[r²SCAN] scandium rhodium cobalt silicide (ScRhCoSi2) (space group C2, No. 5): d_min(Si–first shell) = 2.220 Å, longest Si bond length in the first coordination shell = 2.375 Å
[r²SCAN] Sc5SiSeS3 (space group Cm, No. 8): d_min(Si–first shell) = 2.584 Å, longest Si bond length in the first coordination shell = 2.659 Å
[r²SCAN] Ge6Si5C3 (space group Cm, No. 8): d_min(Si–first shell) = 1.912 Å, longest Si bond length in the first coordination shell = 2.350 Å
[r²SCAN] Y2Re2CSi2 (space group C2/m, No. 12): d_min(Si–first shell) = 2.441 Å, longest Si bond length in the first coordination shell = 2.559 Å
[r²SCAN] Mg8Pd2Ag4SnSi (space group C2/m): d_min(Si–first shell) = 2.801 Å, longest Si bond length in the first coordination shell = 2.917 Å
[HSE] ordered Cd2Ge0.5Si0.5O4 (space group P2/m, No. 10): d_min(Si–first shell) = 1.741 Å, longest Si bond length in the first coordination shell = 1.911 Å